Simulation summary

tetragonal Na₂TlPS₄ (space group I4̄2m) was studied in optPBE-vdW, where its electron effective mass equals 1.63 m_0.
Within MACE-MPA-0 (machine-learned potential), tetragonal Mn₆ZnSiN₂ (space group P4/mmm) is found to have an average volume per atom of 10.8 Å³ per atom.
Ca2NbO4 (space group I4/mmm) (on the lattice of Sr2NbO4) was studied in SCAN+rVV10, where its theoretical E_gap equals 0.00 eV.
Within LDA+U, rhombohedral KUF₆ (space group R3̄) is found to have a largest single-site spin moment (m_max) of 0.842 Bohr magnetons.